Computed values

BaRaPb<sub>2</sub>F<sub>8</sub> (P4/mmm) was studied in HSE06, where its volume equals 19.2 Å³/atom.
HfRuCuSi<sub>2</sub> (I-4m2) ((001)-plane biaxial strain: +2.25%) was studied in HSE06, where its volume equals 14.8 Å³/atom.